Simulation summary

VFeNiPt in #123, superlattice with a 1 + 1 repeat | LDA (remark: doubtful) | net spin moment 0.21 μ_B/atom
Sr2MnZnO2Se2 in P3m1 | N12-SX | net spin moment 0.62 μ_B/atom
Cs2MoI3Br3 in P3m1, 1 + 1 superlattice | HSE | net spin moment 0.22 μ_B/atom
PuIr₃B₂ in #191 | HSE | net spin moment 0.90 μ_B/atom
NbFeNi₂ in #123 | GGA-PBEsol | net spin moment 0.20 μ_B/atom
Zr2Mn2GaGeC2 in P-6m2, 1 + 1 superlattice | r²SCAN | net spin moment 0.76 μ_B/atom
MnCdSe₂ in #164, superlattice with a 1 + 1 repeat | r²SCAN | net spin moment 1.25 μ_B/atom
FePtMn2Ni4 in Amm2 | r²SCAN | net spin moment 1.67 μ_B/atom
LaMnGa in #129 | MVS | net spin moment 1.14 μ_B/atom
U₂BiSbTe₂ in #11, superlattice with a 2 + 2 repeat | GGA-PBEsol | net spin moment 0.85 μ_B/atom
SrEu₂Bi₂ in #164 | GGA-PBEsol | net spin moment 2.80 μ_B/atom
AgFeCl₃I in #1 | HSE | net spin moment 0.83 μ_B/atom